Computed values

| crystal | system | functional | remark | partial charge of the attacked silicon from Bader analysis [e] | QTAIM charge of the leaving O atom [e] | AIM charge on the sulfur atom from the reactant molecule [e] | Bader charge q(H) of the transferred atom [e] |
|---|---|---|---|---|---|---|---|
| Si36O75H6 model of amorphous SiO2 with a 1:6 OH-to-Si ratio | reaction Si-O + H2S → Si-SH + H-O of one molecule with one Si-O bond, at one 1.59 Å bond picked as typical, with the attacked Si bonded to 4 O, and the leaving O to 2 Si at an angle of 172° to the bond, with the molecule beside it, before it reacts | r2SCAN+rVV10 | the glass is a bond-switching model | 3.27 | -1.65 | 0.06 | -0.04 |